| Compound | System | Functional | Remark | Initial-state O 1s binding-energy shift (relative to its element's mean in the defect-free film) [eV] | Initial-state O 1s binding-energy shift (relative to the same atom without the defect) [eV] |
|---|---|---|---|---|---|
| amorphous In-Ga-O with In:Ga = 1:1 | O atom (bonded to 1 In and 2 Ga; 3.14 Å from the defect) at an O vacancy (charge +2; the missing O was bonded to 2 In and 1 Ga; nearest metals In at 2.1 Å, In at 2.7 Å, Ga at 3.0 Å, Ga at 3.1 Å and Ga at 3.2 Å) | DFT-r2SCAN | not checked against measurements; a learned potential made the glass; includes a lasting rearrangement of the glass; without the cell's charged background, about 0.2 eV higher per unit of positive charge; with the core hole its sign may differ | -0.27 | 0.21 |
| amorphous In-Zn-O with In:Zn = 2:1 | O atom (neighbours Zn at 1.98 Å (which has 3 O), Zn at 2.09 Å (5 O), In at 2.20 Å (6 O), In at 2.23 Å (5 O); 2.45 Å from the defect) at an O vacancy (charge 0; the missing O was bonded to 3 In and 1 Zn; nearest metals In at 1.7 Å, Zn at 1.8 Å, In at 2.2 Å, In at 3.0 Å and In at 3.3 Å) | DFT-r2SCAN | not checked against measurements; a learned potential made the glass; it may ionize in a larger cell; with the core hole its sign may differ | 0.13 | 0.32 |
| amorphous In-Ga-Zn-O (In:Ga:Zn = 4:2:3) | O atom (bonded to 3 In and 1 Ga; 3.44 Å from the defect) at interstitial H (charge +1; as a hydroxyl; nearest metals In at 2.6 Å, In at 2.6 Å, In at 2.7 Å, Ga at 2.8 Å and In at 3.0 Å) | DFT-r2SCAN | not checked against measurements; a learned potential made the glass; without the cell's charged background, about 0.2 eV higher per unit of positive charge; with the core hole its sign may differ | 0.84 | 0.48 |
| amorphous In-Ga-Zn-O (In:Ga:Zn = 2:3:1) | O atom (bonded to 3 Ga; 3.64 Å from the defect) at interstitial H (charge +1; as a hydroxyl; nearest metals Ga at 2.4 Å, In at 2.4 Å, Zn at 2.5 Å, Ga at 2.6 Å and Ga at 2.9 Å) | DFT-r2SCAN | not checked against measurements; a learned potential made the glass; without the cell's charged background, about 0.2 eV higher per unit of positive charge; with the core hole its sign may differ | 0.00 | 0.03 |
| glassy InGaZnO$_{4}$ | O atom (bonded to 1 In and 2 Ga; 2.96 Å from the defect) at interstitial H (charge -1; as a hydroxyl; nearest metals Ga at 2.2 Å, Ga at 2.5 Å, Ga at 2.7 Å, Zn at 2.8 Å and In at 3.0 Å) | DFT-r2SCAN | not checked against measurements; a learned potential made the glass; metals trap two of the electrons, and in HSE06 such forms are almost never as stable as charge +1; includes a lasting rearrangement of the glass; without the cell's charged background, about 0.2 eV higher per unit of positive charge; with the core hole its sign may differ | 0.01 | 0.10 |
| amorphous In-Ga-Zn oxide (In:Ga:Zn = 3:1:2) | O atom (bonded to 3 In and 1 Zn; 3.46 Å from the defect) at an O vacancy holding one H (charge +1; as H on metal; the missing O was bonded to 4 In; nearest metals In at 2.0 Å, In at 2.3 Å, In at 2.4 Å, In at 2.4 Å and In at 3.4 Å) | DFT-r2SCAN | not checked against measurements; a learned potential made the glass; the structure isn't a minimum in HSE06; includes a lasting rearrangement of the glass; without the cell's charged background, about 0.2 eV higher per unit of positive charge; with the core hole its sign may differ | 0.08 | 0.06 |
| amorphous In-Ga-Zn-O (In:Ga:Zn = 1:1:2) | O atom (bonded to 1 In, 1 Ga and 1 Zn; 3.13 Å from the defect) at an O vacancy (charge 0; the missing O was bonded to 1 Ga and 2 Zn; nearest metals Ga at 1.5 Å, Zn at 1.6 Å, Zn at 1.7 Å, Zn at 3.2 Å and Ga at 3.3 Å) | DFT-r2SCAN | not checked against measurements; a learned potential made the glass; with the core hole its sign may differ | -0.18 | -0.13 |
| amorphous In-Ga oxide (In:Ga = 1:2) | O atom (bonded to 3 Ga; 3.00 Å from the defect) at an O vacancy holding one H (charge +1; as H on metal; the missing O was bonded to 1 In and 2 Ga; nearest metals Ga at 1.9 Å, Ga at 2.0 Å, In at 2.3 Å, In at 3.3 Å and Ga at 3.5 Å) | DFT-r2SCAN | not checked against measurements; a learned potential made the glass; without the cell's charged background, about 0.2 eV higher per unit of positive charge; with the core hole its sign may differ | 1.05 | 0.42 |
| amorphous Ga-Zn-O with Ga:Zn = 5:1 | O atom (bonded to 2 Ga and 1 Zn; 3.56 Å from the defect) at an O vacancy holding one H (charge -1; as H on metal; the missing O was bonded to 3 Ga; nearest metals Ga at 1.3 Å, Ga at 2.0 Å, Ga at 2.4 Å, Ga at 3.0 Å and Ga at 3.5 Å) | DFT-r2SCAN | not checked against measurements; a learned potential made the glass; metals trap two of the electrons, and in HSE06 such forms are almost never as stable as charge +1; without the cell's charged background, about 0.2 eV higher per unit of positive charge; with the core hole its sign may differ | -0.30 | -0.35 |
| amorphous In2O3 | O atom (bonded to 4 In; 2.60 Å from the defect) at an O vacancy holding two H (charge 0; as two H on metals; the missing O was bonded to 4 In; nearest metals In at 1.8 Å, In at 2.4 Å, In at 2.5 Å, In at 3.1 Å and In at 3.7 Å) | DFT-r2SCAN | not checked against measurements; a learned potential made the glass; with the core hole its sign may differ | -0.14 | -0.05 |
| amorphous In-Ga-Zn oxide (In:Ga:Zn = 3:2:1) | O atom (bonded to 1 In and 2 Ga; 3.28 Å from the defect) at interstitial H (charge +1; as a hydroxyl; nearest metals Zn at 2.4 Å, Ga at 2.5 Å, In at 2.6 Å, In at 2.9 Å and Ga at 3.0 Å) | DFT-r2SCAN | not checked against measurements; a learned potential made the glass; without the cell's charged background, about 0.2 eV higher per unit of positive charge; with the core hole its sign may differ | 0.40 | 0.25 |
| amorphous In-Ga-Zn-O (In:Ga:Zn = 1:1:4) | O atom (bonded to 1 Ga and 3 Zn; 2.89 Å from the defect) at interstitial H (charge -1; as a hydroxyl; nearest metals Zn at 2.4 Å, Zn at 2.6 Å, Zn at 2.6 Å, Ga at 2.7 Å and In at 2.7 Å) | DFT-r2SCAN | not checked against measurements; a learned potential made the glass; the structure isn't a minimum in HSE06; it may ionize in a larger cell; metals trap two of the electrons, and in HSE06 such forms are almost never as stable as charge +1; without the cell's charged background, about 0.2 eV higher per unit of positive charge; with the core hole its sign may differ | 0.17 | -0.24 |
| amorphous In-Zn-O with In:Zn = 1:1 | O atom (bonded to 2 In and 1 Zn; to 3 In and 1 Zn without the defect; 3.39 Å from the defect) at an O vacancy (charge 0; the missing O was bonded to 3 In and 1 Zn; nearest metals Zn at 1.8 Å, In at 2.0 Å, In at 2.5 Å, In at 2.7 Å and Zn at 2.8 Å) | DFT-r2SCAN | not checked against measurements; a learned potential made the glass; with the core hole its sign may differ | -0.49 | -0.38 |
| amorphous In-Zn-O with In:Zn = 1:3 | O atom (bonded to 1 In and 3 Zn; 3.54 Å from the defect) at an O vacancy (charge 0; the missing O was bonded to 2 In and 2 Zn; nearest metals Zn at 1.6 Å, In at 2.0 Å, Zn at 2.2 Å, In at 2.6 Å and Zn at 2.7 Å) | DFT-r2SCAN | not checked against measurements; a learned potential made the glass; it may ionize in a larger cell; with the core hole its sign may differ | -0.04 | 0.09 |
| glassy Ga$_{2}$O$_{3}$ | O atom (bonded to 3 Ga; 3.79 Å from the defect) (the lower in shift of 2 such) at interstitial H (charge -1; as H on metal; nearest metals Ga at 1.6 Å, Ga at 2.0 Å, Ga at 2.7 Å, Ga at 2.8 Å and Ga at 3.2 Å) | DFT-r2SCAN | not checked against measurements; a learned potential made the glass; usually not the lowest form at this charge; without the cell's charged background, about 0.2 eV higher per unit of positive charge; with the core hole its sign may differ | -0.60 | -0.20 |
| amorphous In-Ga-Zn oxide (In:Ga:Zn = 10:1:1) | O atom (bonded to 3 In; 3.28 Å from the defect) at an O vacancy (charge 0; the missing O was bonded to 2 In and 1 Zn; nearest metals In at 1.7 Å, In at 1.9 Å, Zn at 2.1 Å, In at 3.4 Å and In at 3.5 Å) | DFT-r2SCAN | not checked against measurements; a learned potential made the glass; it may ionize in a larger cell; with the core hole its sign may differ | -0.06 | -0.07 |